Calculated properties

N/IrAl(110), CsCl-type substrate, N coverage of 7.9 atoms/nm² after random deposition and anneal, mean of 2 samples, 101 Å² surface cell; PBEsol with spin–orbit coupling + Boltzmann transport (remark: the same calculation in r2SCAN missed its lab check on pure metals; a wider cell would probably scatter more); diffuse scattering fraction 1 - p (0 for specular scattering) 0.480; resistivity increase due to surface scattering times film thickness, per surface, for thick films, averaged over the direction of current flow 20.82 μΩ cm nm; resistivity increase due to surface scattering times film thickness, per surface, for thick films carrying current along [001] 19.10 μΩ cm nm; resistivity increase due to surface scattering times film thickness, per surface, for thick films carrying current along [1-10] 22.45 μΩ cm nm